First-principles data

Calculations on Be2BrCl3 [Cm] with LDA (remark: doubtful: it includes the strain energy of another functional's geometry) yield a ΔH_mix relative to BeCl2 (Ibam) and BeBr2 (Ibam) of 4.879 meV/atom.